{"compound": "Li2Cu5S5", "space_group": "P6_3/mmc", "method": "DFT (r2SCAN)", "reflectivity difference ΔR between polarisations at λ = 633 nm [points]": 30, "⟨ε2^inter⟩ (λ = 800–2500 nm)": 9.2, "average C_abs/V of a small sphere in water (λ = 700–1350 nm) [μm² per μm³]": 29.8, "average C_abs/V of a small sphere in water (λ = 400–700 nm) [μm² per μm³]": 14.3}
{"compound": "LiZr2Rh2AgSn2", "space_group": "R3m", "method": "r2SCAN+rVV10", "computed smallest direct band-gap energy Eg,dir [eV]": 0.62}
{"compound": "In7Ir9S24", "space_group": "R3", "method": "hybrid DFT (HSE06)", "computed electronic band gap [eV]": 1.70}
{"compound": "BaCuGe(10-13)", "space_group": "P6_3/mmc", "method": "DFT (PBEsol)", "E_surf [J/m^2]": 0.69}
{"compound": "Ga3Al7Se15", "space_group": "Cc", "method": "DFT (r2SCAN)", "modulus of rigidity (G) [GPa]": 23, "E [GPa]": 57}
{"compound": "Zr4Ni4GaGe2As", "space_group": "R3m", "method": "DFT (r2SCAN)", "bulk modulus B [GPa]": 145}
{"compound": "NdTiNbO6", "space_group": "Pna2_1", "method": "r2SCANh", "E_compound − E_competing phases [meV/atom]": 1}
{"compound": "LaF2", "space_group": "P6_3/mmc", "method": "HSE06+D3", "mean atomic volume [Å3/atom]": 16.5}
{"compound": "ZnBeO2", "space_group": "I-42d", "method": "DD-RSH-CAM with spin-orbit coupling", "computed electronic band gap [eV]": 6.33}
{"compound": "Tb2Pd2O7", "space_group": "Fd-3m", "method": "hybrid DFT (HSE06)", "heat of formation [eV per atom]": -1.94}
{"compound": "ZnGa2SnN4", "space_group": "Pc", "method": "DFT (r2SCAN)", "lattice contribution to the thermal conductivity along a at 300 K (Boltzmann transport, r2SCAN functional) [W/m-K]": 60.64, "BTE-calculated b-direction phonon thermal conductivity κph at 300 K in r2SCAN [W/m-K]": 59.75, "κL,c(300 K) from DFT (r2SCAN) + phonon BTE [W/m-K]": 66.58, "phonon MFP at 50% of cumulative κL at 300 K from the Boltzmann transport equation with r2SCAN [nm]": 496.6, "r2SCAN-BTE orientationally averaged lattice thermal conductivity at 300 K in the isotopically pure limit [W/m-K]": 68.11, "τ_4ph⁻¹/τ_tot⁻¹ for heat-carrying modes (r2SCAN-BTE, T = 300 K) [%]": 3.8}
{"compound": "La3BiThO4Te", "space_group": "P4/nmm", "method": "hybrid DFT (HSE06)", "mean atomic volume [Å3/atom]": 22.1}